DFT results

We ran DD-RSH-CAM on Sb_C in silicon carbodiimide nitride (Aea2, no. 41) (remark: the carriers may be the host's own; a charge may not be stable; this method missed its lab check) and found that its most positive thermodynamically stable charge state is 1 e and its lower end of the stable charge-state range is -3 e.

When Ta_Al in ordered AlSb0.75As0.25 (P-43m, no. 215) (an ordered alloy) is calculated with HSE, the most positive thermodynamically stable charge state is 1 e and the lower end of the stable charge-state range is 0.00 e.

When Au_i in rock-salt lead monoselenide is calculated with HSE (remark: a lower state may be missing; this method missed its lab check), the most positive thermodynamically stable charge state is 1 e and the lower end of the stable charge-state range is 0.00 e.

When As_i in ordered Ga0.75Al0.25P (P-43m, no. 215) (an ordered alloy) is calculated with HSE (remark: a lower state may be missing; the guest may have taken a host atom's site; this method missed its lab check), the most positive thermodynamically stable charge state is 1 e.